Computed values

r2SCAN+rVV10 run on AlMe2(OiPr) adsorbed on hydroxylated wurtzite ZnO(10-10), with 3.0 terminal OH, 3.0 bridging OH and 3.0 H2O per nm², 0.75 intact molecules per nm² (remark: not checked against measurements; counts from the monomer, though the vapour can be largely dimers) finished: adsorption energy (negative if bound) = -2.23 eV
RPBE-D3//r2SCAN+rVV10 run on SiF₄ on amorphous Al₂O₃ with fluorine at 7.2 per nm², 0.90 intact molecules per nm² (remark: not checked against measurements; one small patch, and a learned potential made the glass; the surface is metastable, as it has a lower form; at best metastable, as a reacted form is lower in r2SCAN+rVV10; a bond of the surface opens) finished: adsorption energy (negative if bound) = -0.65 eV
ωB97M-V//r2SCAN+rVV10 run on O2 adsorbed on bare rutile SnO2(110), coverage 0.78 per nm², intact (remark: not checked against measurements; depends on the slab's thickness) finished: adsorption energy (negative if bound) = -0.31 eV
rev-vdW-DF2//r2SCAN+rVV10 run on adsorbed BH₃ on Si(111):H with every surface Si site bearing one H, 0.87 intact molecules per nm² (remark: not checked against measurements; counts from the monomer, though the vapour can be largely dimers) finished: adsorption energy (negative if bound) = -0.79 eV
ωB97M-V//r2SCAN+rVV10 run on H₂S on amorphous SiO₂ with 4.1 Si-CH₃ groups/nm², 0.69 intact molecules per nm² (remark: not checked against measurements; one small patch, and a learned potential made the glass) finished: adsorption energy (negative if bound) = -0.38 eV
RPBE-D3//r2SCAN+rVV10 run on adsorbed CF₂ on clean MgO(100), 0.71 intact molecules per nm² (remark: not checked against measurements; at best metastable, as a reacted form is lower in r2SCAN+rVV10) finished: adsorption energy (negative if bound) = -1.21 eV
RPBE-D3//r2SCAN+rVV10 run on H2O2 adsorbed on chlorinated rutile TiO2(110), with 2.6 terminal Cl and 2.6 bridging Cl per nm², coverage 0.87 per nm², intact (remark: not checked against measurements; depends on the slab's thickness; at best metastable, as a reacted form is lower in r2SCAN+rVV10) finished: adsorption energy (negative if bound) = -0.91 eV
r2SCAN+rVV10 run on MeSH adsorbed on bare NiAl(110), coverage 1.08 per nm², intact (remark: this method missed its lab check) finished: adsorption energy (negative if bound) = -0.77 eV
r2SCAN+rVV10 run on benzotriazole adsorbed on W(110), with half a layer of O in threefold hollows (2×1), 0.88 intact molecules per nm² (remark: not checked against measurements) finished: adsorption energy (negative if bound) = -2.30 eV
HSE06-D3//r2SCAN+rVV10 run on HCl adsorbate on non-crystalline Ta₂O₅ with an areal density of 4.7 OH groups per nm², 0.79 intact molecules per nm² (remark: not checked against measurements; one small patch, and a learned potential made the glass; the surface is metastable, as it has a lower form; at best metastable, as a reacted form is lower in r2SCAN+rVV10) finished: adsorption energy (negative if bound) = -0.53 eV
ωB97M-V//r2SCAN+rVV10 run on dicobalt hexacarbonyl tert-butylacetylene adsorbed on Si0.5Ge0.5(100)-(2×1), with one H on each dimer atom, 0.41 intact molecules per nm² (remark: not checked against measurements; one random arrangement of the alloy) finished: adsorption energy (negative if bound) = -0.75 eV
rev-vdW-DF2 run on Rh(hfac)(CO)2 adsorbed on Rh(211), hfac: hexafluoroacetylacetonate (remark: this method missed its lab check) finished: adsorption energy E_ads (negative = bound) = -3.89 eV, formation energy w.r.t. Rh(s) + CH₄(g) + H₂O(g) + HF(g) + H₂(g) = 10.20 eV
r2SCAN+rVV10 run on AlCl₃ on fluorinated monoclinic HfO₂(-111) with 18.3 F/nm², 0.76 intact molecules per nm² (remark: not checked against measurements; counts from the monomer, though the vapour can be largely dimers; the surface is metastable, as it has a lower form; a bond of the surface opens) finished: adsorption energy (negative if bound) = -1.54 eV
r2SCAN+rVV10 run on EtI adsorbed on bare Cu2O(111), 0.81 intact molecules per nm² (remark: not checked against measurements) finished: adsorption energy (negative if bound) = -1.32 eV
r2SCAN+rVV10//rev-vdW-DF2 run on SiH2I2 adsorbed on Si-terminated tetragonal WSi2(112) (remark: the same calculation in rev-vdW-DF2 missed its lab check) finished: adsorption energy E_ads (negative = bound) = -0.66 eV, E_f [HI(g)/SiH₄(g)/H₂(g) reference] = -2.06 eV
r2SCAN+rVV10 run on H₂O adsorbate on a bare m-ZrO₂(001) slab, 0.93 intact molecules per nm² (remark: the surface is metastable, as it has a lower form; at best metastable, as a reacted form is lower in r2SCAN+rVV10) finished: adsorption energy (negative if bound) = -1.54 eV
vdW-DF2 run on NH₃ on clean Au(111), 0.86 intact molecules per nm² (remark: the same calculation in r2SCAN+rVV10 missed its lab check; the real surface's reconstruction is left out) finished: adsorption energy (negative if bound) = -0.46 eV
RPBE run on CO on clean Ni(111), 1.20 intact molecules per nm² (remark: the same calculation in r2SCAN+rVV10 missed its lab check) finished: adsorption energy (negative if bound) = -1.50 eV
rev-vdW-DF2//r2SCAN+rVV10 run on H₂S adsorbed on Ge(100)-(2×1) with one SH and one H per dimer, all SH on the same side of the row, 0.78 intact molecules per nm² (remark: not checked against measurements) finished: adsorption energy (negative if bound) = -0.25 eV
r2SCAN+rVV10//rev-vdW-DF2 run on Al(CH3)2F adsorbed on Al-terminated RuAl(100) (remark: the same calculation in rev-vdW-DF2 missed its lab check) finished: adsorption energy E_ads (negative = bound) = -2.18 eV, ΔE_form (ref. Al(s), CH₄(g), HF(g), H₂(g)) = -2.17 eV
rev-vdW-DF2 run on Ir(acac)(CO)2 adsorbed on Ir(111) precovered with 7.4 Si per nm², 1.61 nm² cell, acac: acetylacetonate (remark: this method missed its lab check on clean surfaces) finished: adsorption energy E_ads (negative = bound) = -2.05 eV, coverage-induced change in adsorption energy from the clean surface (positive if weaker) = 0.94 eV
vdW-DF2 run on benzene adsorbed on TiN(111), with a full layer of NH in the places of the next N, 1.08 intact molecules per nm² (remark: not checked against measurements; an idealized termination) finished: adsorption energy (negative if bound) = -0.41 eV
r2SCAN+rVV10 run on InCl₃ on clean Cu(111), 1.14 intact molecules per nm² (remark: this method missed its lab check; counts from the monomer, though the vapour can be largely dimers; at best metastable, as a reacted form is lower in r2SCAN+rVV10) finished: adsorption energy (negative if bound) = -2.32 eV
RPBE-D3//r2SCAN+rVV10 run on aniline adsorbed on bare amorphous InGaZnO4, coverage 0.86 per nm², intact (remark: not checked against measurements; one small patch, and a learned potential made the glass) finished: adsorption energy (negative if bound) = -1.80 eV
optB88-vdW//rev-vdW-DF2 run on CH₂NH adsorbed on the (010) surface of ScSi with mixed Sc/Si termination (lattice parameters c < a < b) (remark: the same calculation in rev-vdW-DF2 missed its lab check) finished: adsorption energy E_ads (negative = bound) = -1.80 eV, E_f [CH₄(g)/NH₃(g)/H₂(g) reference] = 0.54 eV
HSE06-D3//r2SCAN+rVV10 run on SiMe3Cl adsorbed on a free monolayer of MoS2, 0.72 intact molecules per nm² (remark: not checked against measurements) finished: adsorption energy (negative if bound) = -0.57 eV
ωB97M-V//r2SCAN+rVV10 run on AlMe2(OiPr) adsorbed on bare bixbyite Y2O3(111), coverage 0.52 per nm², intact (remark: not checked against measurements; counts from the monomer, though the vapour can be largely dimers) finished: adsorption energy (negative if bound) = -3.86 eV
r2SCAN+rVV10//rev-vdW-DF2 run on Cl atom adsorbed on Mo(110) at an O precoverage of 5.3 nm⁻², supercell area of 1.12 nm² (remark: the same calculation in rev-vdW-DF2 missed its lab check on clean surfaces) finished: adsorption energy E_ads (negative = bound) = -4.31 eV, coverage-induced change in adsorption energy from the clean surface (positive if weaker) = 0.26 eV
r2SCAN+rVV10//rev-vdW-DF2 run on AlH₂F on Al-terminated γ-TiAl(110) (remark: the same calculation in rev-vdW-DF2 missed its lab check; a bond is so stretched that an adsorbate may be little more than its pieces; the slab's lower magnetic state isn't used) finished: adsorption energy E_ads (negative = bound) = -2.28 eV, formation energy E_f with respect to solid aluminum and gaseous HF and H₂ = -2.61 eV
r2SCAN+rVV10//rev-vdW-DF2 run on CH₂CCH₂ surface species on tetragonal MoSi₂(110) with Mo and Si in the outermost layer (remark: the same calculation in rev-vdW-DF2 missed its lab check) finished: adsorption energy E_ads (negative = bound) = -2.63 eV, formation energy relative to CH₄(g) and H₂(g) = 2.57 eV
vdW-DF2 run on HNEtMe adsorbed on bare NiSi(010), in the setting Pnma, whose b is the shortest axis, 0.89 intact molecules per nm² (remark: not checked against measurements; the thin slab distorts; the surface is metastable, as it has a lower form) finished: adsorption energy (negative if bound) = -1.04 eV
r2SCAN+rVV10 in VASP run on C₂H₄ on amorphous Si₃N₄ (4.3 NH₂ and 4.3 NH per nm²), 0.86 intact molecules per nm² (remark: not checked against measurements; one small patch, and a learned potential made the glass; the surface is metastable, as it has a lower form; at best metastable, as a reacted form is lower in r2SCAN+rVV10) finished: adsorption energy (negative if bound) = -0.34 eV